First-principles data

According to the RPA on a reaction (on r2SCAN's orbitals), PdPS (space group Pbcn) has an energy required to release solid sulfur (RPA) of 0.47 eV per S atom.

At the r²SCAN level, MnFeGa2 (space group Pmmm) shows a mass per unit volume of 7.72 g/cc, a decomposition energy (negative if stable) of 14 meV/atom, a cohesive energy of 3.56 eV atom⁻¹ and a DOS at the Fermi level of 0.28 per eV per atom.

At the derived from the RPA on the spins' coupling (on r2SCAN+U's orbitals) level, Fe4Bi2O9 (space group Pbam) shows a RPA stabilisation of the most favourable antiparallel state with respect to the ferromagnet of 191 meV per magnetic atom.

At the GGA-PBEsol level, CdTi2C (space group P6_3/mmc) shows a shear modulus G of 63 GPa and a Young modulus of 162 GPa.

At the r²SCAN level, Ni3La2Sb4 (space group P-4m2) shows a formation energy from the elements of -0.77 eV atom⁻¹.

At the r2SCAN+rVV10 level, the (0001) CuNiSr2 surface (space group P6_3/mmc) (no spin) shows an E_surf of 0.36 J m⁻².

According to r²SCAN, the (0001) CuY3GeSe7 surface (space group P6_3) (remark: may be polar) has an E_surf of 0.63 J m⁻².

At the r²SCAN level, the (100) surface of CaCu3Ti4O12 (space group Im-3) shows an ionisation energy of 5.15 eV.

At the r2SCANh level, InScS2 (space group P6_3/mmc) shows a magnetization M of 0.00 μB per atom.

According to r²SCAN, AlIn4Ti5 (space group P4/mmm) (remark: the magnetic order is undecided) has a magnetization M of 0.00 μB per atom.

At the r2SCAN+D4 level, RhSbTe (space group P2_13) shows a magnetization M of 0.00 μB per atom.

According to r2SCAN+rVV10, Zn2Hg2TeS3 (space group C2) has a magnetization M of 0.00 μB per atom.